First-principles data

According to r2SCAN meta-GGA, the Ti5Se4 (110) surface (I4/m) (d_slab = 6.8 Å) has a work function of 3.61 eV.
According to DFT-LDA, the (0001) surface of Mn3Sn (P63/mmc) (6.4 Å film) has a work function of 4.55 eV.
According to HISS, the Ag2Zn8Ga (001) surface (C2/m) (d_slab = 19.0 Å) has a work function of 4.12 eV.
According to r2SCAN meta-GGA, the CuGeSiP3 (010) surface (Cm) (d_slab = 5.6 Å) has a work function of 5.35 eV.
At the DFT (PBEsol) level, the (110) surface of Ti3PN (Cmcm) (9.1 Å film) shows a work function of 3.72 eV.
At the r2SCAN+SOC level, the (110) surface of V3Mo (Fm-3m) (6.4 Å film) shows a work function of 4.84 eV.
According to DFT (PBEsol), the (110) surface of MgTaRuIr (F-43m) (6.6 Å film) has a work function of 4.38 eV.
According to BEEF-vdW, the (100) surface of ZrTiPd (P4/nmm) (7.9 Å film) has a work function of 3.81 eV.
According to MVS, the MgPt4Pd4 (110) surface (I4/mmm) (d_slab = 11.8 Å) has a work function of 5.20 eV.
According to DFT (PBEsol), the (010) surface of Cr4Ni (Fmmm) (7.7 Å film) has a work function of 4.91 eV.
According to r2SCAN meta-GGA, the (10-10) surface of PdSn (P63/mmc) (10.6 Å film) has a work function of 4.42 eV.
At the DFT (PBEsol) level, a (001) surface slab of Nb (t ≈ 14 Å, outermost Nb atoms replaced with Ta) shows a work function of 4.87 eV.
At the DFT (PBEsol) level, the W2C (11-20) surface (P-31m) (d_slab = 7.8 Å) shows a work function of 3.98 eV. In the lab, W2C (phase not stated) shows a work function of 3.8 eV.
According to rVV10, an ultrathin sheet of HfTa2Te6 (C2/m) (1 monolayer) has a work function of 4.74 eV.
According to DFT (PBEsol), the (11-20) surface of SrRhAs (P63/mmc) (6.2 Å film) has a work function of 3.23 eV.
According to DFT-LDA, the YNi2Zn4 (101) surface (I4/mmm) (d_slab = 11.7 Å) has a work function of 4.09 eV.
According to MS-B86bl, the (110) surface of HfMoN (P4/nmm) (9.0 Å film) has a work function of 3.49 eV.
According to DFT-LDA, the Ta4NbW (101) surface (P4/mmm) (d_slab = 9.3 Å) has a work function of 4.10 eV.
At the r2SCAN meta-GGA level, the (10-10) surface of Sc3Ir2Co (P-3m1) (7.7 Å film) (remark: doubtful) shows a work function of 3.35 eV.
At the r2SCAN meta-GGA level, the Cr4Rh4Ni5 (110) surface (I4/m) (d_slab = 6.5 Å) shows a work function of 4.24 eV.
At the r2SCAN meta-GGA level, the (100) surface of BaNi2Si (Pmmn) (4.0 Å film) shows a work function of 2.74 eV.
According to DFT (PBEsol), the (11-20) surface of Ba5Sr2 (R-3m) (6.8 Å film) has a work function of 2.47 eV.
According to r2SCAN+SOC, the TaRhCuGa (110) surface (F-43m) (d_slab = 10.8 Å) has a work function of 4.73 eV.
According to DFT (PBEsol), the (110) surface of La2ScZn (P4mm) (7.5 Å film) has a work function of 3.11 eV.